Mg2CdSe3 [Cc] was studied in r2SCAN+rVV10, where its density ρ equals 4.11 g/cc, its energy relative to competing phases equals 17 meV atom⁻¹ and its atomisation energy per atom equals 3.39 eV per atom.
Dy2Co2I [P63/mmc] was studied in r2SCAN, where its density ρ equals 8.18 g/cc, its energy relative to competing phases equals -34 meV atom⁻¹ and its DOS at EF equals 0.42 per eV per atom.
Within r2SCAN, Mo2C [Pbcn] is found to have a density ρ of 9.09 g/cc, an energy relative to competing phases of -27 meV atom⁻¹, an atomisation energy per atom of 6.42 eV per atom and a DOS at EF of 0.52 per eV per atom. In the lab, it shows a density of 9.18 g/cm³ (β, orthorhombic). In the lab, Mo2C (β, hexagonal, P63/mmc) shows a cohesive energy of 7.18 eV per atom (atomization energy from thermochemical data at 298 K).
trirutile Ta2VO6 was studied in r2SCAN+U, where its density ρ equals 8.09 g/cc and its energy relative to competing phases equals -60 meV atom⁻¹.
Within r2SCAN, Pb4Bi2Se7 [R-3m] is found to have a density ρ of 7.72 g/cc, an energy relative to competing phases of 5 meV atom⁻¹ and an atomisation energy per atom of 3.16 eV per atom.
Within r2SCAN+U, GdMn2O5 [Pbam] is found to have a density ρ of 6.43 g/cc and an energy relative to competing phases of -63 meV atom⁻¹. In the lab, it shows a density of 6.46 g/cm³ (X-ray).
Within r2SCAN, Li2HgSiSe4 [I-42m] is found to have a density ρ of 4.83 g/cc, an energy relative to competing phases of -13 meV atom⁻¹ and an atomisation energy per atom of 3.14 eV per atom.
Within r2SCAN, MgAl2SiN4 [Pmn21] is found to have a density ρ of 3.21 g/cc, an energy relative to competing phases of 4 meV atom⁻¹ and an atomisation energy per atom of 5.59 eV per atom.
Within r2SCAN, CdGeP2 chalcopyrite is found to have a density ρ of 4.57 g/cc, an energy relative to competing phases of -18 meV atom⁻¹ and an atomisation energy per atom of 3.10 eV per atom. As measured, CdGeP2 (I-42d) has a density of 4.48 g/cm³ (chalcopyrite).
AgZn16Si15O48 [P1] was studied in r2SCAN, where its density ρ equals 4.39 g/cc, its energy relative to competing phases equals 68 meV atom⁻¹ and its atomisation energy per atom equals 5.22 eV per atom.
Within r2SCAN, GdNi2Sn [Pmma] is found to have a density ρ of 9.01 g/cc, an energy relative to competing phases of 23 meV atom⁻¹, an atomisation energy per atom of 4.63 eV per atom and a DOS at EF of 0.59 per eV per atom.
Within r2SCAN+U, Sc3VO6 [R-3] is found to have a density ρ of 4.07 g/cc and an energy relative to competing phases of 3 meV atom⁻¹.
GdCuSi2 [Cmcm] was studied in r2SCAN, where its density ρ equals 6.75 g/cc, its energy relative to competing phases equals 21 meV atom⁻¹, its atomisation energy per atom equals 4.93 eV per atom and its DOS at EF equals 0.22 per eV per atom.
Within r2SCAN+rVV10, YCoGe [Pnma] is found to have a density ρ of 6.93 g/cc, an energy relative to competing phases of 22 meV atom⁻¹, an atomisation energy per atom of 5.11 eV per atom and a DOS at EF of 0.41 per eV per atom.
Within vdW-DF-cx, Sb4(AsO4)(PO4)3 [Cm] is found to have a density ρ of 4.56 g/cc and an energy relative to competing phases of 4 meV atom⁻¹.
Ag2CdSiTe4 [I-42m] was studied in r2SCAN, where its density ρ equals 5.70 g/cc, its energy relative to competing phases equals 5 meV atom⁻¹ and its atomisation energy per atom equals 2.79 eV per atom.
K2SiAs2 [Ibam] was studied in r2SCAN+rVV10, where its density ρ equals 2.94 g/cc, its energy relative to competing phases equals -85 meV atom⁻¹ and its atomisation energy per atom equals 3.14 eV per atom.
Ba7MgSn12O32 [Cm] (nonmagnetic calculation) was studied in r2SCANh, where its density ρ equals 5.79 g/cc.
Within r2SCAN, CuAs2 [C2/c] is found to have a density ρ of 6.28 g/cc, an energy relative to competing phases of 19 meV atom⁻¹, an atomisation energy per atom of 3.20 eV per atom and a DOS at EF of 0.31 per eV per atom. Experimentally, CuAs2 (paxite, P21/c) has a density of 5.97 g/cm³ (calculated from X-ray cell).
Within r2SCAN, HfVO4 [P2/c] is found to have a density ρ of 7.92 g/cc, an energy relative to competing phases of 25 meV atom⁻¹ and an atomisation energy per atom of 6.93 eV per atom.
CrCd4In7Sn4As16 [I-4] was studied in r2SCANh, where its density ρ equals 5.56 g/cc and its energy relative to competing phases equals 41 meV atom⁻¹.
Within r2SCAN, CsCdInTe3 [Cmcm] is found to have a density ρ of 5.47 g/cc, an energy relative to competing phases of 109 meV atom⁻¹ and an atomisation energy per atom of 2.54 eV per atom. Measurements on CsCdInTe3 (monoclinic, C2/c) find a density of 5.195 g/cm³.
Within r2SCAN, Hg2Cd2ZnTe5 [I-4m2] is found to have a density ρ of 6.50 g/cc, an energy relative to competing phases of 11 meV atom⁻¹ and an atomisation energy per atom of 2.00 eV per atom.
Within r2SCAN, TaSn2 [Fddd] is found to have a density ρ of 10.36 g/cc, an energy relative to competing phases of 47 meV atom⁻¹, an atomisation energy per atom of 4.82 eV per atom and a DOS at EF of 0.51 per eV per atom.
Within r2SCAN, Ca2Pt3Si [R-3m] is found to have a density ρ of 10.72 g/cc, an energy relative to competing phases of 5 meV atom⁻¹, an atomisation energy per atom of 5.38 eV per atom and a DOS at EF of 0.44 per eV per atom.
Within r2SCAN+rVV10, Zr10In3Sn3 [P-62m] is found to have a density ρ of 7.39 g/cc, an energy relative to competing phases of 2 meV atom⁻¹, an atomisation energy per atom of 5.41 eV per atom and a DOS at EF of 0.33 per eV per atom.
Hf2Ni6Pt [C2/m] was studied in r2SCAN, where its density ρ equals 12.67 g/cc, its energy relative to competing phases equals 81 meV atom⁻¹, its atomisation energy per atom equals 5.63 eV per atom and its DOS at EF equals 0.75 per eV per atom.
Ca24Hf3IrO32 [Pm-3m] was studied in r2SCAN, where its density ρ equals 4.26 g/cc, its energy relative to competing phases equals 15 meV atom⁻¹ and its atomisation energy per atom equals 5.99 eV per atom.
Within r2SCAN, Ce3Bi2S [P-3m1] is found to have a density ρ of 7.71 g/cc, an atomisation energy per atom of 4.66 eV per atom and a DOS at EF of 3.10 per eV per atom.
Within r2SCANh, TaCr11Si24 [F222] is found to have a density ρ of 5.62 g/cc and an energy relative to competing phases of 62 meV atom⁻¹.
Ba10Bi4O3 [I4/mmm] was studied in r2SCAN+rVV10, where its density ρ equals 6.52 g/cc, its energy relative to competing phases equals 20 meV atom⁻¹, its atomisation energy per atom equals 4.15 eV per atom and its DOS at EF equals 0.44 per eV per atom.
A15 Ta3Sb was studied in r2SCAN, where its density ρ equals 15.08 g/cc, its energy relative to competing phases equals -7 meV atom⁻¹, its atomisation energy per atom equals 6.77 eV per atom and its DOS at EF equals 0.30 per eV per atom.